Computed values

compound & symmetry & method & result \\
\hline
Cs2Rb3ReO6 & C2/m & DFT-r2SCAN & field gradient Vzz (Cs) -16.3 ×10²¹ V/m²; field gradient's asymmetry (Cs) 0.59; quadrupole coupling size (Cs) 1.35 MHz; highest NQR line (Cs) 0.279 MHz; field gradient Vzz (Re) 2.30 ×10²¹ V/m²; field gradient's asymmetry (Re) 0.43 \\
TiFeGa2 & P4/mmm & DFT-r2SCAN & magnetic moment 0.0 μB/atom \\
YCuF5 & C2/c & DFT-r2SCAN & elastic constant (C46) -7.5 GPa \\
La3P2Te & P-3m1 & r2SCAN+rVV10 & elastic constant (C11) 125 GPa; elastic constant (C12) 38.3 GPa; elastic constant (C13) 52.3 GPa; elastic constant (C33) 111 GPa; elastic constant (C44) 56.4 GPa; elastic constant (C14) 20.6 GPa \\
La2CrVS6 & P2_1/c & DFT-r2SCAN & bulk over shear modulus 2.24; longitudinal sound speed 5.48 km/s; transverse sound speed 2.90 km/s; mean sound speed 3.24 km/s; Debye temperature 351 K; minimum lattice thermal conductivity 0.83 W/(m K) \\
Li2PdI6 & P-31m & r2SCAN+rVV10 & volume 32 Å³/atom \\
Sr2InSn2 & C2/m & DFT-r2SCAN & field gradient Vzz (In) -2.83 ×10²¹ V/m²; field gradient's asymmetry (In) 0.77; quadrupole coupling size (In) 52.7 MHz; highest NQR line (In) 8.35 MHz \\
CuMn2Ti3(PO4)6 & P1 & r2SCAN+U & electron mass (at 10° from [011]) 12 m_e; electron mass (at 22° from [110]) 31 m_e \\